Calculated properties

[r2SCAN] hexagonal KPbSb in P6_3mc: lowest zone-center optical phonon frequency (negative if imaginary) = 27.87 1/cm, average lattice thermal conductivity at 300 K = 1.384 W m⁻¹ K⁻¹, c-axis phonon thermal conductivity κph at T = 300 K = 0.951 W m⁻¹ K⁻¹, isotopically pure lattice thermal conductivity κ_pure at 300 K, averaged over x, y and z = 1.387 W m⁻¹ K⁻¹
[HSE06] tetragonal MoPt6Zn in P4/mmm: heat of formation = -0.41 eV atom⁻¹